Simulation summary

Crystal  Symmetry  Case  Theory  Result
Cd6S2Se3Te  P31m  -  WC  calculated E_gap 0.69 eV
MoTe4Br  -  two-dimensional (2D) nanosheet, uniaxially strained in-plane by -1%, normal to a shortest lattice vector  PBEsol  frequency of the lowest Γ-point optical mode (negative values denote imaginary frequencies) 17.80 cm⁻¹
orthorhombic intermetallic NbAl  Cmmm, #65  -  rev-vdW-DF2  average volume per atom 16.9 Å³ per atom
ZrHf3C4  R-3m  -  PBE  DOS within ~0.2 eV of EF 0.141 states/eV per atom
rhombohedral Ge3SiO8  R-3, #148  +2.4% isotropic strain within the (0001) plane  HSE06  calculated E_gap 2.85 eV
tetragonal lead cadmium fluoride PbCd2F6  I4/mmm, #139  -  HSE06@PBE  calculated direct gap Eg,dir 4.873 eV
orthorhombic Pb3SSeTe  Imm2, #44  -  PBEsol  average volume per atom 29.1 Å³ per atom
rhombohedral LiCuIBr  R3m, #160  -  PET-MAD-S 1.6 (machine-learned potential)  frequency of the lowest Γ-point optical mode (negative values denote imaginary frequencies) 31.98 cm⁻¹